DFT results

beta-Si₃N₄ (space group P6₃/m), point defect Fe_{Si}, charge -1, spin 5/2, about Cs symmetry, nucleus: N with 2 Si at 1.68 Å and 1 Fe at 1.90 Å, 1.9 Å from the atom with the most spin / PBEsol on HSE06 geometries / isotropic part of the nitrogen-14 hyperfine tensor 4.75 MHz / ¹⁴N anisotropic hyperfine constant b (A∥ = a + 2b) -1.02 MHz / CQ(¹⁴N) -1.04 MHz / integrated spin magnetization in the atom's Voronoi volume 0.219 electrons
GaN, Vac_{N}-Vac_{Ga} associate, charge -1, spin 1/2, about C1 symmetry, nucleus: N with 4 Ga at 1.94 to 1.96 Å, 2.97 Å from the atom with the most spin / r2SCAN on HSE06 geometries (remark: in a test radical the isotropic part was over 25% off the all-electron value) / isotropic part of the nitrogen-14 hyperfine tensor 4.63 MHz / ¹⁴N anisotropic hyperfine constant b (A∥ = a + 2b) 2.19 MHz
monoclinic HfO2 (space group P21/c), F on O's site next to N on O's site, charge +1, spin 1/2, on the O site with 3 Hf at a mean 2.08 Å and the O site with 3 Hf at a mean 2.08 Å, about C1 symmetry, nucleus: N with 3 Hf at 2.10 to 2.18 Å, part of the defect and with the most spin / r2SCAN on HSE06 geometries (remark: this charge is never the stable one; in a test radical the isotropic part was over 25% off the all-electron value) / isotropic part of the nitrogen-14 hyperfine tensor 40.4 MHz / ¹⁴N anisotropic hyperfine constant b (A∥ = a + 2b) 36.0 MHz
AlN, point defect Nᵢ, charge 0, spin 1/2, about Cs symmetry, nucleus: N with 1 N at 1.36 Å and 2 Al at 1.83 to 1.84 Å, part of the defect and with the most spin / HSE06 / isotropic part of the nitrogen-14 hyperfine tensor 20.0 MHz / ¹⁴N anisotropic hyperfine constant b (A∥ = a + 2b) 31.9 MHz / CQ(¹⁴N) -5.11 MHz / EFG asymmetry parameter η 0.05 / integrated spin magnetization in the atom's Voronoi volume 0.618 electrons / site-projected net spin of s character (PAW sphere) 0.015 electrons
Si2N2O (space group Cmc21), vacancy of N next to interstitial H, charge -1, spin 1/2, about C1 symmetry, nucleus: N with 3 Si at 1.71 to 1.78 Å, 3.21 Å from the atom with the most spin / PBEsol on HSE06 geometries (remark: this charge is never the stable one) / isotropic part of the nitrogen-14 hyperfine tensor 30.1 MHz / ¹⁴N anisotropic hyperfine constant b (A∥ = a + 2b) 2.13 MHz / CQ(¹⁴N) -2.05 MHz / integrated spin magnetization in the atom's Voronoi volume 0.056 electrons